When the Ag₂Al₂TeSe₃(110) surface (space group C2, monoclinic) is calculated with r2SCAN+rVV10, the γ_surf is 0.5 J/m2.

We ran HSE on MoSBr (space group F4̄3m, cubic) and found that its theoretical min. direct gap is 1.84 eV.

When K2MgMoO2(AsO4)2 (space group P1) is calculated with r²SCAN, the V/N is 15 Å3/atom.

We ran r2SCAN+rVV10 on HfTe₄ (space group P4/mcc, tetragonal) and found that its heat of formation is -0.6 eV atom⁻¹.

We ran r2SCANh on Y₇ScNb₈O₃₂ (space group C2, monoclinic) and found that its mass density is 5.52 g cm⁻³ and its signed distance to the hull of all other phases (positive above) is 9 meV atom⁻¹.

When the Pd₂Cu₅(511̄) surface (space group C2/c, monoclinic) is calculated with r²SCAN, the work function φ is 4.8 eV.

When Cd₃₁RuO₁₆Te₁₆ (space group C2, monoclinic) is calculated with r²SCAN, the bulk elastic modulus is 66 GPa.

We ran r²SCAN on Zr₃Cu₄Si₂ (space group P6̄2m, hexagonal) and found that its theoretical VBM–CBM gap is 0.0 eV.